{"compound": "C19H30I2N5Rh", "space_group": "P1", "method": "r2SCAN+rVV10", "hole eff. mass (15° from [110]) [m₀]": 9.3, "hole eff. mass (23° from [1−11]) [m₀]": 16, "hole eff. mass (9° from [1−1−1]) [m₀]": 30}